Calculated properties

In3Ga2N4As [R3m, #160] (uniaxial [0001] strain of +2.25%) was studied in PET-OMAD-S (machine-learned potential) (remark: without LO-TO splitting), where its highest optical phonon frequency at Γ equals 632 cm⁻¹.
ordered In2SnTe0.5S0.5 [I-4, #82] was studied in PBEsol (remark: without LO-TO splitting), where its highest optical phonon frequency at Γ equals 215 cm⁻¹.
NiAuBi3 [P21/m, #11] ([010]–[001] shear strain: +2.25%) was studied in MACE-MPA-0 (machine-learned potential), where its energy relative to the unstrained structure equals 0.584 meV per atom and its shear stress τ equals 0.324 GPa.
AcSBr [P4/nmm, #129] (uniaxial [001] strain of -2.4%) was studied in PBEsol, where its energy relative to the unstrained structure equals 4.351 meV per atom and its σ (uniaxial, tension positive) equals -1.908 GPa.
ordered InP0.2As0.8 [I-4m2, #119] was studied in PBEsol, where its lowest q = 0 optical phonon frequency ν_opt (minus sign if imaginary) equals 42.56 cm⁻¹.
Within PET-MAD-S 1.6 (machine-learned potential), Ga2Al4P3N3 [P3m1, #156] is found to have a bulk modulus K of 124 GPa.
ErIrSi3 [I4mm, #107] was studied in SevenNet-0 (machine-learned potential), where its Hill-averaged shear modulus GH equals 26.83 GPa, its modulus of elasticity (Hill average) equals 75.27 GPa, its elastic modulus C11 equals 155.1 GPa, its elastic modulus C12 equals 97.53 GPa, its elastic modulus C13 equals 123.1 GPa and its elastic modulus C33 equals 187.6 GPa.
LaZn2Al2 [I4/mmm] was studied in PBEsol, where its computed band gap equals 0.00 eV.